DFT results

| Formula | Case | Theory | Remark | Result |
|---|---|---|---|---|
| amorphous SiO2 with 4.1 Si-CH3 per nm² | etch step (*O)3Si(CH3) + H2O(g) → (*O)3Si(OH) + CH4(g) (H2O replacing CH3), at the Si that starts bonded to O at 1.62, O at 1.64, O at 1.67 and C at 1.85 Å, whose 1.85 Å bond breaks, 1.45 nm² cell | RPBE//r2SCAN+rVV10 | r2SCAN+rVV10 missed its lab check on barriers; may include the release of crowding strain; one patch of a glass that a learned potential made; one site of one small amorphous model | Ea (from the adsorbed state) 2.16 eV; E(TS) − E(separated reactants) 2.11 eV; ΔE‡_rev (adsorbed products → TS) 3.21 eV |
| Si(111), with one H on each top Si atom | etch step H2O2(g) → H2O (near the surface, with no covalent bond to it) + O (on its neighbour Si and the site's own Si), with the surface's Si-Si (the named bond) parted (the first reaction of H2O2 near the Si-Si back bond of (*Si)2Si(OH)2; once the site has reacted with 1 H2O), 1.15 nm² cell | HSE06-D3(BJ)//r2SCAN+rVV10 with a ωB97M-V cluster correction | r2SCAN+rVV10 missed its lab check on barriers; another bond may react more easily | Ea from the adsorbed state 1.06 eV; energy of the transition state relative to the isolated reactants 0.58 eV; activation energy of the reverse reaction 6.25 eV |
| non-crystalline Hf2Si2O5N2 | reaction Hf-N + NH3 → Hf-NH2 + H-N of one molecule with one Hf-N bond, for the bond that gave the lowest TS in the search | rev-vdW-DF2 on r2SCAN+rVV10 geometries | barely checked against measurements; a learned potential made the glass; probably about 0.2 eV too low, to judge by coupled cluster on molecules; the search is unsure in glasses with a metal; the attacked bond doesn't fully break; a higher saddle may lie on the way; includes the molecule's move from another atom, where it may react more easily | barrier height from the molecule's lowest-energy configuration adjacent to the bond 1.15 eV |
| NH2/NH-terminated β-Si3N4(0001) (6.0 NH2 nm⁻², 6.0 NH nm⁻²) | reaction N-Zr(C5H5)(NMe2)2* + NH3 → N-Zr(C5H5)(NH2)(NMe2)* + HNMe2 (co-reactant's ligand exchange; following N-H* + ZrCp(NMe2)3 → N-Zr(C5H5)(NMe2)2* + HNMe2; the grafted Zr is bonded to one NH of the surface), 1.50 nm² simulation cell | RPBE//r2SCAN+rVV10 | r2SCAN+rVV10 missed its lab check on barriers | Ea from the adsorbed state 0.68 eV; apparent activation energy (TS relative to the separated reactants) 0.98 eV; ΔE‡_rev (adsorbed products) 0.37 eV; effective energy barrier including the desorption step (largest climb from any state to any later state) 0.98 eV |
| Cl-terminated Si0.5Ge0.5(100)-(2×1) surface with one Cl per dimer atom | etch step (*Si)2GeCl2 → the surface without it + GeCl2(g) (GeCl2 leaving; once the site has reacted with 1 Cl2), four-coordinate germanium site, initial bond distances 2.14 and 2.24 Å to chlorine, 2.37 and 2.46 Å to silicon, 1.22 nm² cell | HSE06-D3(BJ)//r2SCAN+rVV10 | r2SCAN+rVV10 missed its lab check on barriers; a lower path may exist; includes the strain of a crowded layer; one random arrangement of the alloy | kinetic barrier 1.49 eV; barrier for the reverse step, starting from the adsorbed products 0.63 eV |
| clean amorphous HfO2 surface | ligand transfer O* + Hhfac → O-H* + hfac*, which hands hfac to a top Hf atom (originally bonded to 5 O), in-plane supercell area: 1.19 nm2 | r2SCAN+rVV10 | not checked against measurements; a higher saddle may lie on the way; no saddle was found; one patch of a glass that a learned potential made; the barrier from the intact adsorbed state is unknown | activation energy from the initial state 0.00 eV |
| otherwise H-covered Ge(001)-2×1 with its in-plane lattice constant strained by +1.5% | reaction Cl* + H* → HCl(g) (recombinative desorption; both atoms leave one Ge atom) with both atoms from the first of two neighbouring top atoms that aren't dimerised (GeH-Cl and GeH-H), 2.64 nm² simulation cell | r2SCAN+rVV10 | this method missed its lab check on barriers | ΔE‡ 1.93 eV; ΔE‡_rev (adsorbed products) 0.65 eV |
| hydroxylated alpha-Al2O3 (0001) surface with 15.3 bridging OH groups per square nanometre | reaction O-H* + ZrCp(NMe2)3 → O-Zr(C5H5)(NMe2)2* + HNMe2 (first ligand exchange), 1.37 nm² simulation cell | RPBE//r2SCAN+rVV10 | r2SCAN+rVV10 missed its lab check on barriers | Ea from the adsorbed state 1.78 eV; apparent activation energy (TS relative to the separated reactants) 2.56 eV; ΔE‡_rev (adsorbed products) 0.35 eV |
| AlN(0001), with NH2 on three in four of the top Al atoms and NH3 on the rest, carrying the product of Mo(CO)6 → Mo(CO)5* + CO | reaction Mo(CO)5* + H2 → Mo(CO)5(H2) (which leaves the surface), 1.00 nm² periodic slab model | r2SCAN+rVV10 | not checked against measurements; the polar slab has an unscreened field | activation barrier relative to the adsorbed state 0.93 eV; apparent barrier (transition state vs. separated reactants) 0.86 eV; reaction energy to the adsorbed products, relative to the separated reactants 0.32 eV; reaction energy from the separated reactants to the separated products 0.78 eV; desorption energy of the gaseous by-product 0.46 eV |